r²SCAN+rVV10 predicts that magnesium mercury sulfide (MgHg4S5) (I-4m2, No. 119) has a rate of change of the band gap with pressure of 25.3 meV/GPa, a calculated V(dE_g/dV) of -1.56 eV, a calculated aV (lowest direct gap) of -1.56 eV and a hydrostatic bulk modulus of 61.6 GPa. r²SCAN gives the La-Zr-Co compound LaZrCo10 (Pmmm, No. 47) a La 5d partial density of states at the Fermi level per eV per La atom of 0.36, a La 4f partial density of states at the Fermi level per eV per La atom of 0.057, a Zr 4d partial density of states at the Fermi level per eV per Zr atom of 0.55 and a Co 3d partial density of states at the Fermi level per eV per Co atom of 0.66. r²SCAN predicts that MnAgAuGa (P-4m2) has a magnetization M of 0.00 μB/atom. r²SCAN shifted to the HSE06 gap gives GaH2P3O10 (P21/c) a refractive index at 589 nm at 33° to the c axis of 1.57, an index of refraction for b-polarized light (589 nm) of 1.58 and an index of refraction at 56° to the a-axis for a wavelength of 589 nm of 1.59. r²SCAN+U gives VSb4O12 (P1, No. 1) a B/G of 1.57, a longitudinal speed of sound of 6.19 km s⁻¹, a transverse sound velocity of 3.63 km s⁻¹, a mean acoustic wave velocity of 4.03 km s⁻¹, a ΘD of 524 K and a lower limit of lattice thermal conductivity of 1.4 W/(m·K). r²SCAN gives the Mo-Ru-Pd compound Mo2RuPd (I4/mmm, No. 139) a reflectance (λ = 450 nm) of 66 %, a reflectance (λ = 550 nm) of 67 %, a reflectance (λ = 633 nm) of 66 % and a reflectance (λ = 650 nm) of 66 %. r²SCAN+rVV10 predicts that TiSnS3 (P21/m) has a first-neighbor distance r(Ti–S) of 2.41 Å and a first-neighbor distance r(Sn–S) of 2.56 Å. r²SCAN gives ZrTcSb (I4/mmm) a formation energy from the elements of -0.55 eV atom⁻¹. r²SCAN+rVV10 predicts that cobalt rhodium selenide (CoRhSe4) (P2/m, No. 10) has an electric field gradient Vzz at Co of 2.05 ×10²¹ V/m², an electric field gradient asymmetry η at the cobalt nucleus of 0.33, a magnitude of e²qQ/h at the Co site of 20.9 MHz, a highest ν_NQR(Co) of 4.42 MHz, an electric field gradient Vzz at Rh of 1.56 ×10²¹ V/m² and an electric field gradient asymmetry η at the rhodium nucleus of 0.96. r²SCAN+U gives mercury nickel palladium oxide (Hg3Ni3PdO8) (C2/m, No. 12) a maximum spin moment within an atomic sphere of 1.68 μB. r²SCAN gives the La-Pt-Al compound La2Pt9Al (Cmmm, No. 65) an electric field gradient Vzz at La of 15.2 ×10²¹ V/m², an electric field gradient asymmetry η at the lanthanum nucleus of 0.11, a magnitude of e²qQ/h at the La site of 75.7 MHz, a highest ν_NQR(La) of 16.2 MHz, an electric field gradient Vzz at Al of 3.43 ×10²¹ V/m² and an electric field gradient asymmetry η at the aluminum nucleus of 0.36. r²SCAN predicts that the Ag-Au-Ga compound Ag5Au2Ga2 (C2/m, No. 12) has an elastic modulus c11 of 136 GPa, an elastic modulus c12 of 103 GPa, an elastic modulus c13 of 76.6 GPa, an elastic modulus c22 of 114 GPa, an elastic modulus c23 of 89.0 GPa and an elastic modulus c33 of 124 GPa. r²SCAN predicts that the Sr-Zr-Ta-Ir compound SrZrTaIr2 (I-4m2, No. 119) has an electric field gradient Vzz at Sr of 4.65 ×10²¹ V/m², an electric field gradient asymmetry η at the strontium nucleus of 0.00, a magnitude of e²qQ/h at the Sr site of 34.3 MHz, a highest ν_NQR(Sr) of 5.72 MHz, an electric field gradient Vzz at Zr of 12.8 ×10²¹ V/m² and an electric field gradient asymmetry η at the zirconium nucleus of 0.00. r²SCAN+rVV10 gives PbAl(OH)2F3 (P-1) an O 2p orbital occupancy per atom of 5.1, a mean energy of the filled oxygen 2p states measured from the valence band edge of -3.12 eV, a H 1s orbital occupancy per atom of 0.3, a mean energy of the filled hydrogen 1s states measured from the valence band edge of -6.16 eV, a F 2p orbital occupancy per atom of 5.7 and a mean energy of the filled fluorine 2p states measured from the valence band edge of -3.28 eV. r²SCAN+U gives beryllium nickel palladium oxide (BeNiPdO4) (Imma, No. 74) a splitting between the top valence band and the next same-spin band of 0.34 eV. r²SCAN gives the Hf-Nb-Rh compound Hf2NbRh5 (Pbam, No. 55) a DOS at EF with SOC of 0.39 per eV per atom and a spin-orbit-corrected cohesive energy E_coh of 6.40 eV atom⁻¹.